Within DFT-r2SCAN, V6MoRu in P4/mmm is found to have a density of states within about 0.4 eV of the Fermi level of 1.040 states/eV per atom.